With r²SCAN, we obtain for a copper atom occupying a platinum lattice site (next to 8 Fe and 4 Pt) in intermetallic Fe5Pt3 in Cmmm, no. 65 (substitution level 1/12) a lattice parameter along the a axis of 7.320 Å, a b of 7.658 Å, a lattice parameter c of 3.831 Å, a doped-site bond distance d_avg, averaged over the 12 nearest neighbours of 2.640 Å and a volume change per atom of -1.069 %.
With HSE, we obtain for intermetallic CrIr2Zn(110) in P4/mmm, no. 123 (3.8 Å thick film) (remark: doubtful: it includes the strain energy of another functional's geometry) a surface energy γ of 2.78 J/m².